Crystal; Space group; System; Theory; Remark; Result
Cd5ZnSSe5; Cm; +2.4% uniaxial strain along [010], other dimensions held; LAK; -; directional harmonic mean hole mass ⟨1/mh*⟩⁻¹ 0.347 m0
BaPtSb; P-6m2; -; MACE-MPA-0 (machine-learned potential); -; ΔEf -0.95 eV/atom
Zn4SbB3O10; Cm; -; GGA-PBE; -; mean distance between the Zn site and its first-shell neighbors 2.335 Å
Hg2ZnTe3; C2; +0.5% uniaxial strain along [001]; PBE0@PBE; -; calculated electronic band gap 1.43 eV
MoTiN2; R-3m; on the lattice of ZrTiN2; GGA-PBEsol; -; calculated electronic band gap 0.00 eV
PNbSe4; Cmmm; -; r²SCAN; -; ΔEf -0.23 eV/atom
HfN (hafnium(III) nitride); Fm-3m; on the lattice of NbN; optB88-vdW; -; "density of electronic states g(E) within roughly 0.2 eV on either side of the Fermi level 0.291 states/eV per atom; average vF 11.21 10⁵ m/s"
Ga; Cmce; -; GGA-PBEsol; -; density of electronic states g(E) within roughly 0.2 eV on either side of the Fermi level 0.206 states/eV per atom
Cd2HgS2Te; P3m1; -; GGA-PBE; -; compression modulus 45 GPa
Mg3Zn5O8; Pm; -; GGA-PBEsol; -; ΔEf -1.95 eV/atom
NbWMo3; Fmm2; +2% biaxial strain in the (001) plane, other dimensions held; GGA-PBEsol; doubtful; total energy per atom referenced to zero strain 21.85 meV per atom
ordered Mg0.5Zn0.5SnO2; P4/nmm; -; LDA; -; electron effective mass m* 0.40 m0
HfNb3N4; P-6m2; -1.5% biaxial strain in the (10-10) plane; GGA-PBEsol; -; volume per atom 10.4 Å3/atom
wurtzite cadmium(II) selenide; P63mc; +1% uniaxial strain along [0001], other dimensions held; Stillinger-Weber (force field); -; lowest q = 0 optical phonon frequency ν_opt (minus sign if imaginary) 73.40 cm^-1
PdSeO4 (palladium(II) selenate); C2/c; +2.4% shear strain between [100] and [010]; PBE0@PBE; -; calculated electronic band gap 3.89 eV
Ca3Zr2HfO9; P-3m1; -; MACE-MPA-0 (machine-learned potential); -; lowest q = 0 optical phonon frequency ν_opt (minus sign if imaginary) -198.0 cm^-1
PbSnSeTe; R3m; at 1 GPa; GGA-PBEsol; -; volume per atom 29.1 Å3/atom
ordered PbZr0.6Hf0.4O3; R3m; -; MACE-MPA-0 (machine-learned potential); -; "G_Hill 54.56 GPa; modulus of elasticity (Hill average) 142.7 GPa; C11 227.3 GPa; C12 96.46 GPa; C13 76.20 GPa; C33 173.5 GPa"
ordered Mg0.5Cd0.5Te; I-42d; -; HSE06; -; calculated electronic band gap 2.39 eV
TaZn2; Cmmm; -0.8% uniaxial strain along [001]; PET-OMat-S (machine-learned potential); -; volume per atom 15.6 Å3/atom
ordered WS1.75Se0.25; P3m1; at 2 GPa; GGA-PBE; -; calculated electronic band gap 0.62 eV
ordered Ga0.5Al0.5N; P4/mmm; -; PET-OMat-S (machine-learned potential); -; compression modulus 212 GPa
HfTaSe4; -; ultrathin sheet, +3% biaxial strain in its plane; PBEsol+SOC; -; density of electronic states g(E) within roughly 0.2 eV on either side of the Fermi level 0.456 states/eV per atom
CaMgNH; I41md; -1.5% biaxial strain in the (100) plane; PET-OMAD-S+D3(BJ) (machine-learned potential); -; volume per atom 12.3 Å3/atom
Ru6Ir; P-3m1; at 6 GPa; LDA; -; density of electronic states g(E) within roughly 0.4 eV on either side of the Fermi level 0.799 states/eV per atom
ordered InP0.5Sb0.5; R-3m; -; PET-OMat-S (machine-learned potential); -; volume per atom 25.1 Å3/atom
La4Zr3O12; R-3; -; MACE-MPA-0 (machine-learned potential); -; lowest q = 0 optical phonon frequency ν_opt (minus sign if imaginary) 58.29 cm^-1
Co8GeN; P-42m; -; PET-OMat-S (machine-learned potential); without LO-TO splitting; highest phonon wavenumber at q = 0 (without LO–TO splitting) 734 cm^-1
Li2Ni3C; P4332; -; GGA-PBE; -; volume per atom 9.8 Å3/atom
BiVO4 (bismuth orthovanadate); Cmmm; -; GGA-PBEsol; -; ΔEf -1.73 eV/atom
ScInAlGaO6; R3; -; GGA-PBEsol; -; "cell parameter a 5.123 Å; c lattice constant 13.93 Å; ρ 5.545 g cm⁻³; mean NN distance 1.953 Å; smallest first-neighbour distance of gallium 1.956 Å; longest Ga–neighbour distance in the first coordination sphere 2.074 Å"
Cd3MnTe4; Pmm2; +3% biaxial strain in the (001) plane; B3LYP; -; calculated electronic band gap 1.94 eV